According to MACE-MPA-0 (machine-learned potential), InPd₄NiSn₂ (Amm2) has a volume of 16.9 Å³ per atom.